DFT results

## bare Mo(110), O atom (bonded to Mo, and to 3 Mo of the surface) of intact adsorbed MoO2Cl2, coverage 0.89 per nm²
r²SCAN ΔSCF on r²SCAN+rVV10 geometries results
remark: not checked against measurements; partly dissociated, with a bond stretched by over 18%; at best metastable, as a reacted form is lower
core-level O 1s binding-energy shift (relative to O bonded to Mo in gaseous MoO2Cl2, after adding the adsorbate-free surface's work function): -2.98 eV
initial-state part of the O 1s shift (relative to O bonded to Mo in gaseous MoO2Cl2, after adding the adsorbate-free surface's work function): -0.05 eV
final-state (screening) part of the O 1s shift (relative to O bonded to Mo in gaseous MoO2Cl2, after adding the adsorbate-free surface's work function): -2.93 eV

## nitrogen impurity at the CSL Σ5 (310)[001] symmetric tilt boundary in fcc iridium, solute concentration at the boundary of 1 atom/0.94 nm²
DFT-r2SCAN results
remark: not checked against measurements
free-surface segregation energy from an interstitial site in bulk Ir (negative if bound) (solute at its most stable site on either fracture surface): -3.35 eV

## La:ZrO<sub>2</sub>, monoclinic P21/c, with La on 6.25% of cation sites, compensating V_O on 1.56% and uncompensated V_O on 3.12% of O sites, zero external stress, random alloy modelled by one Zr<sub>30</sub>La<sub>2</sub>O<sub>61</sub> SQS
DFT-PBEsol results
remark: not checked against measurements; the gap is narrow, which makes responses unsure
mean static permittivity (at fixed strain): 22.7
mean optical permittivity: 6.44
lowest principal static permittivity (at fixed strain): 18.5
middle principal static permittivity (at fixed strain): 23.4
highest principal static permittivity (at fixed strain): 26.2

## β-Si<sub>3</sub>N<sub>4</sub>, substitutional boron impurity at the silicon site, q = -1, defect density 1×10²⁰ cm⁻³, without phonon-carrier scattering
r²SCAN + T-matrix and Boltzmann transport results
remark: this method missed its lab check on dopants that give free carriers; the defect's scattering is probably a little low; this method makes the pure crystal's conductivity far too high
mean phonon-defect scattering rate (2 THz): 0.088 ns⁻¹
mean phonon-defect scattering rate (3 THz): 0.70 ns⁻¹
mean phonon-defect scattering rate (4 THz): 1.5 ns⁻¹
mean phonon-defect scattering rate (6 THz): 6.3 ns⁻¹
mean phonon-defect scattering rate (8 THz): 24 ns⁻¹
mean phonon-defect scattering rate (12 THz): 49 ns⁻¹

## reaction Rh(Me-amd)(CO)2* → Rh(CO)2* + Me-amd* on Rh(111), Me-amd: N,N'-dimethylacetamidinate
rev-vdW-DF2 results
remark: this method missed its lab check
activation barrier from the adsorbed reactant: 0.27 eV
energy of the transition state relative to the gas-phase reactant: -3.29 eV

## amorphous In-Zn oxide (In:Zn = 1:3), In atom (bonded to 5 O; to 6 O without the defect; 2.62 Å from the defect) at an O vacancy holding two H (charge +2; as one H on metal and a hydroxyl; the missing O was bonded to 2 In and 2 Zn; nearest metals Zn at 1.8 Å, Zn at 2.3 Å, In at 2.5 Å, In at 2.6 Å and Zn at 2.8 Å)
LAK on r²SCAN geometries results
remark: such values missed their lab check, which had only other elements; a learned potential made the glass
quadrupole coupling C_Q of ¹¹⁵In: 348 MHz

## C dangling bond (backed by three Si) near the interface of nitrided SiO2 on 4H-SiC(11-20), interface 2, 0.8 Å inside the 4H-SiC
DFT-HSE06 results
remark: one site in one model
net spin moment (charge state 0): 1 μB
length of the C atom's shortest bond, to Si (charge state 0): 1.85 Å
intrinsic atomic orbital (IAO) charge of the C atom (charge state 0): -0.86 e
largest Hirshfeld spin of one atom, on C (charge state 0): 0.62 μB

## gaseous GeH(NH2)⁻, doublet, anion of: amidohydridogermanium
ωB97X-D3(BJ) results
Ge-H distance (center to ligand): 1.620 Å
Ge-N distance: 1.951 Å
H-Ge-N angle: 93 degrees

## adlayer of MoCp on Mo/N-terminated β-Mo2N(001), 1.08 nm² surface supercell
RPBE//rev-vdW-DF2 results
remark: not checked against measurements; lies above a mixture of thinner and denser layers in rev-vdW-DF2
mean formation energy per adsorbate (1.9 per nm², against Mo(s), CH4(g) and H2(g)): 6.39 eV

## gas-phase dissociative ionization e⁻ + TaEtCl2 → TaEtCl⁺ (rearranged) + Cl + 2 e⁻
B2GP-PLYP-D3(BJ)//ωB97X-D3(BJ) results
remark: not checked against measurements; a ground state's spin is unsure
thermochemical threshold energy at 0 K: 11.69 eV

## gaseous Mo(PMe3)2⁻, sextet, anion of: bis(trimethylphosphine)molybdenum
B2GP-PLYP-D3(BJ)//ωB97X-D3(BJ) results
remark: a ground state's spin is unsure; more diffuse functions might bind the anion more; the ion is at best metastable
electronic energy of the quartet relative to the sextet: -0.08 eV

## neutral Li atom interacting with a neutral Ar atom in vacuum, head-on approach along the lowest potential curve found, at the stated c.m. energy
scalar-relativistic Hartree-Fock results
remark: not checked against measurements
distance of closest approach (at 1 eV): 1.872 Å
distance of closest approach (at 3 eV): 1.567 Å
distance of closest approach (at 10 eV): 1.260 Å
distance of closest approach (at 30 eV): 0.969 Å
distance of closest approach (at 100 eV): 0.627 Å
distance of closest approach (at 300 eV): 0.4138 Å

## In-Ga-Zn oxide (amorphous, 4:2:3 metal atomic ratio), Zn atom (bonded to 4 O; 3.06 Å from the defect) at an O vacancy (charge +2; the missing O was bonded to 3 In; nearest metals In at 2.3 Å, In at 2.4 Å, In at 2.7 Å, Ga at 3.0 Å and Zn at 3.1 Å)
DFT-r2SCAN results
remark: such values missed their lab check; a learned potential made the glass; includes a lasting rearrangement of the glass
quadrupole coupling C_Q of ⁶⁷Zn: 22.9 MHz
field-gradient asymmetry η: 0.30

## Ca5Ir (Pnma), r2SCAN structure, axes c < a < b
PBEsol + Boltzmann transport with a constant mean free path results
remark: not checked against measurements
transverse orbital magnetoresistance Δρ/ρ (averaged over three axes, with field times mean free path at 100 T nm): 6.6 %
transverse orbital magnetoresistance Δρ/ρ (averaged over three axes, with field times mean free path at 1000 T nm): 100 %
longitudinal orbital magnetoresistance Δρ/ρ (averaged over three axes, with field times mean free path at 100 T nm): 4.0 %
longitudinal orbital magnetoresistance Δρ/ρ (averaged over three axes, with field times mean free path at 1000 T nm): 45 %

## gaseous propene, C atom (bonded to 3 H and C), isolated molecule
PBEsol ΔSCF on r²SCAN+rVV10 geometries results
core-level C 1s binding energy (from the vacuum level, calibrated to one measured line): 290.90 eV
core-level C 1s binding-energy shift (relative to C bonded to 4 H in gaseous CH4): 0.06 eV

## bare Ru(0001) surface, reaction BuCN → C5H8N* + H* (by C-H scission; BuCN = pentanenitrile), 1.01 nm² surface unit cell
r²SCAN+rVV10 results
Bader charge of the reacting Ru atom at the transition state: 0.09 e
Bader charge of the reacting C atom at the transition state: -0.13 e
Bader charge of the reacting H atom at the transition state: -0.07 e

## gaseous WSF4⁻, doublet, anion of: tetrafluorosulfidotungsten
ωB97X-D3(BJ) results
zero-point energy: 0.271 eV
lowest harmonic wavenumber: 91 cm-1
highest harmonic wavenumber: 638 cm-1

## the gas-phase dissociative ionization e⁻ + AsH(iPr) → AsH⁺ + iPr + 2 e⁻
r²SCAN-D4//ωB97X-D3(BJ) results
remark: not checked against measurements
thermochemical threshold energy at 0 K: 11.91 eV

## polar orthorhombic (Pca21) Hf0.5Zr0.5O2 with Ce on 6.25% of the cation sites, (001) film at +2% biaxial strain, one quasi-random Hf15Zr15Ce2O64 cell, single domain, axis 1 the long one and 3 along the polarization as counted from fluorite
DFT (LDA) results
remark: not checked against measurements
elastic constant C44: 85 GPa
elastic constant C55: 78 GPa
elastic constant C66: 109 GPa

## breaking of the silicon–silicon bond in Si(SiH<sub>3</sub>)(OH)<sub>2</sub>-SiH<sub>3</sub> (a molecular model of silicon) by the F⁻ anion with the NH<sub>4</sub>⁺ cation in water, with 3 extra waters treated explicitly, 1 mol L⁻¹ preassembled etchant, via an associative path other than the lowest path identified
ωB97M-V/SMD//B3LYP-D4 results
remark: this method missed its lab check
Gibbs energy barrier at 25 °C (largest rise from the reactants or any minimum reached first): 43.9 kJ/mol

## gaseous RhH(CH2CHCH2)(SiHCl2)(CO)
ωB97X-D3(BJ) results
dipole moment: 4.10 D

## amorphous SiO2 with 4.1 OH per nm², (ethylcyclopentadienyl)(pyrrolyl)ruthenium adsorbed on a full inhibitor layer of bis(dimethylamino)dimethylsilane (bound by SiMe2(NMe2)2 + H* → SiC4H12N* + C2H7N; 2.1 per nm²), 1.45 nm² cell
r²SCAN+rVV10 results
remark: one patch of a glass that a learned potential made; the slab has a lower form
shortest distance from the molecule's N to an inhibitor's H: 2.59 Å
height of the precursor's Ru above the undisturbed layer's top heavy atom: 1.2 Å
net Bader charge of the adsorbed molecule: 0.01 e

## one K atom on unsupported 1H-MoS<sub>2</sub> monolayer with three S columns removed around a single ring, at its landing site
r²SCAN+rVV10 results
remark: this method missed its lab check
distance from the sheet's mid-plane: 3.34 Å

## TaN (P-62m), O trapped at a vacancy of Ta, the lowest of the inequivalent Ta sites, O next to 3 Ta and 6 N, including the vacancy's formation, O taken from H2O with release of H2, removed Ta referred to the pure element
RPBE on rescaled r²SCAN geometries results
remark: not checked against measurements
solution energy (without zero-point energy): 2.87 eV
solution energy (with zero-point energy from r2SCAN): 2.69 eV